r2SCAN molecular dynamics gives the recoil ejection of OH from the surface of initially bare amorphous HfO2, then modified (added HBr: 0.8 per nm²) (kick along the outward normal to the group OH as a whole, which has 2 O-Hf bonds to the surface and whose O lies 1.17 Å below the highest atom, 1.19 nm² cell at 0 K, one trajectory after a recoil of 8.44 eV) (remark: a learned potential made the glass) an OH restoring force (t = 62.64 fs) of 0.50 eV/Å and an OH restoring force (t = 79.29 fs) of 0.38 eV/Å.